Calculated properties

[r2SCAN on r2SCAN+rVV10 geometries] pristine α-Al2O3(0001), surface Al atom (bonded to 3 O, and to N of the adsorbate; 0.3 Å above the adsorbate-free surface's top heavy atom; one of 2 alike) beside intact adsorbed ZrCp(NMe2)3, coverage 0.73 per nm² (remark: partly dissociated, with a bond stretched by over 18%; at best metastable, as a reacted form is lower): Bader charge of Al (ground state) = 2.46 e, Bader charge of Al (with the core hole, counting its charge) = 2.90 e, range of the initial-state Al 2p3/2 shifts over the like atoms (highest less lowest) = 0.12 eV
[DFT (r2SCAN)] w-aluminum nitride, (B_Al + O_N) complex, charge +1: Bader charge of Al (one atom 3.8 Å from the defect's centre) = 2.40 e, Bader charge of Al (one atom 3.9 Å from the defect's centre) = 2.40 e, Bader charge of N (mean over 2 atoms 4.1 Å from the defect's centre) = -2.39 e